| Formula | System | Functional | Remark | Total electron-impact ionization cross section Q<sub>ion</sub>(10 eV) [Å²] | Total electron-impact ionization cross section Q<sub>ion</sub>(12 eV) [Å²] | Total electron-impact ionization cross section Q<sub>ion</sub>(15 eV) [Å²] | Total electron-impact ionization cross section Q<sub>ion</sub>(20 eV) [Å²] | Total electron-impact ionization cross section Q<sub>ion</sub>(30 eV) [Å²] | Total electron-impact ionization cross section Q<sub>ion</sub>(50 eV) [Å²] |
|---|---|---|---|---|---|---|---|---|---|
| gaseous GaMe3(NCMe) | name: (acetonitrile)trimethylgallium | binary-encounter-Bethe (BEB) theory on Hartree-Fock orbitals with an ωB97M-V threshold | not checked against measurements | 0.515 | 1.24 | 2.95 | 7.02 | 12.9 | 17.8 |